1. Pt2Si3Ge [Pm]: r²SCAN density of states within about 0.4 eV of the Fermi level 0.321 states/eV per atom, highest zone-centre vibration of the computed cell 430.9 cm⁻¹, energy of mixing from PtGe2 and PtSi2 in the Pnnm structure 0.442 meV/atom
2. Sn3Ge2 [Imm2, #44], at 1 GPa: PBEsol lowest optical phonon at the zone centre (negative if imaginary) 32.76 cm⁻¹
3. MgInAlSeS3 [P1, #1]: PBEsol mean electronic relative permittivity 5.340, long-wavelength refractive index (mean over directions) 2.311
4. PtCuAl2 [P-6m2, #187]: r²SCAN density of states within about 0.2 eV of the Fermi level 0.314 states/eV per atom, Drude plasma energy (mean over directions) 6.350 eV, Drude plasma energy (in the basal plane) 5.519 eV, Drude plasma energy (along c) 7.749 eV, resistivity times mean free path, ρλ (mean over directions) 11.45 10⁻¹⁶ Ω m², resistivity times mean free path, ρλ (in the basal plane) 12.32 10⁻¹⁶ Ω m²
5. K2PdF6 [P-3m1, #164]: HSE06 calculated smallest direct gap 4.565 eV
6. YSc3Zn4 [P4/mmm, #123]: PBEsol density of states within about 0.2 eV of the Fermi level 1.020 states/eV per atom, shear modulus (Hill average) 42.79 GPa, Young's modulus (Hill average) 108.7 GPa, elastic constant C11 150.1 GPa, elastic constant C12 22.00 GPa, elastic constant C13 62.63 GPa
7. Cs2Rb2AuI2Br [Cmmm, #65]: r²SCAN formation energy -1.52 eV per atom
8. Mo2Ru3Ni [P-6m2, #187], +4.5% shear strain between [11-20] and [1-100]: HISS magnetic moment 0.19 μB per atom